We ran DFT (LDA) on the (110) surface of Ti4NO (I41md) (12.3 Å film) and found that its electronic DOS in a window of about ±0.2 eV centered on the Fermi energy is 1.087 states/eV per atom.